At the LDA level, a Sc3NiGa3Ge2(10-10) slab (No. 189) (17.2 Å slab) (remark: doubtful: it includes the strain energy of another functional's geometry) shows a surface energy of 1.3 J/m².